Calculated properties

Formula, Case, Method, Shortest C-Ni distance from the solute [Å], Shortest C-Al distance from the solute [Å], Bader charge of the C solute [e], Voronoi volume of the C solute [Å³]
interstitial C at the Σ3 (112)[1-10] symmetric tilt grain boundary in CsCl-type NiAl, "most stable site, one solute atom per 0.80 nm²", r2SCAN, 1.85, 1.94, -1.91, 7.5